Simulation summary

ruthenium dinitride (RuN2) (space group #58) was studied in WC, where its mean density of states in a window of roughly ±0.4 eV centred on EF equals 0.524 states/eV per atom.